Simulation summary

orthorhombic ordered GeSe₀.₅S₀.₅ (space group Pmc2₁) by r2SCAN+rVV10 -> r.m.s. amplitude of vibration of sulfur parallel to the a axis at 298 K 0.104 Å, r.m.s. amplitude of vibration of sulfur parallel to the b axis at 298 K 0.126 Å, root-mean-square displacement of sulfur along the c axis at 298 K 0.117 Å
monoclinic Ca₅MgS₆ (space group C2/m) by r²SCAN -> r.m.s. amplitude of vibration of sulfur parallel to the a axis at 298 K 0.087 Å, r.m.s. amplitude of vibration of sulfur parallel to the b axis at 298 K 0.087 Å, root-mean-square displacement of sulfur along the c axis at 298 K 0.088 Å
triclinic P₂TeO₇ (space group P1̄) by r²SCAN -> high-frequency dielectric constant ε∞ 3.12, ionic dielectric constant 7.82, optical refractive index 1.77, birefringence δ 0.166, sub-bandgap reflectance 0.077, electronic part of the polarisability (αel) 13.4 Å³ per formula unit
NdSe2 (space group P21/c) by r2SCAN+rVV10 -> Nd-projected ⟨ωph⟩ 106 cm^-1, Se-projected ⟨ωph⟩ 139 cm^-1